Simulation summary

Mg5ZnO6 [C2/m] | r²SCAN | net moment: 0.0 μB/atom
B8 barium oxide | r²SCAN | density: 6.20 g/cm³ | energy above competing phases: 15 meV/atom | cohesive energy: 5.18 eV/atom; vs experiment: BaO (Fm-3m): density 5.992 g/cm³, cohesive energy 984 kJ/mol (heats of formation)